{"compound": "baddeleyite (ZrO2)", "system": "germanium at the zirconium position paired with niobium at the zirconium position, charge 0, spin 1/2, about C1 symmetry, nucleus: O with 1 Nb at 2.07 Å and 2 Zr at 2.11 to 2.20 Å, 2.6 Å from the atom with the most spin", "method": "HSE06", "remark": "this charge is never the stable one", "¹⁷O principal hyperfine coupling constant (smallest in magnitude) [MHz]": -43.0, "¹⁷O HFC principal value Aii (second largest in magnitude) [MHz]": -43.2, "largest-magnitude principal value of the ¹⁷O hyperfine tensor [MHz]": -63.4, "core contribution to the ¹⁷O Fermi contact term [MHz]": 4.86}
{"compound": "monoclinic HfO2", "system": "strontium at the hafnium position paired with tantalum at the hafnium position, charge 0, spin 1/2, about C1 symmetry, nucleus: O with 2 Hf at 2.03 to 2.09 Å, 1 O at 2.08 Å and 1 Sr at 2.37 Å, with the most spin", "method": "HSE06", "¹⁷O principal hyperfine coupling constant (smallest in magnitude) [MHz]": 33.8, "¹⁷O HFC principal value Aii (second largest in magnitude) [MHz]": 35.6, "largest-magnitude principal value of the ¹⁷O hyperfine tensor [MHz]": -234, "core contribution to the ¹⁷O Fermi contact term [MHz]": 76.9}
{"compound": "α-Al2O3", "space_group": "R-3c", "system": "Ca on Al's site next to F on O's site, charge -1, spin 1/2, about C1 symmetry, nucleus: O with 4 Al at 1.86 to 2.02 Å, 2.02 Å from the atom with the most spin", "method": "HSE06", "remark": "this charge is never the stable one", "¹⁷O principal hyperfine coupling constant (smallest in magnitude) [MHz]": -56.1, "¹⁷O HFC principal value Aii (second largest in magnitude) [MHz]": -56.3, "largest-magnitude principal value of the ¹⁷O hyperfine tensor [MHz]": -70.7, "core contribution to the ¹⁷O Fermi contact term [MHz]": 2.61}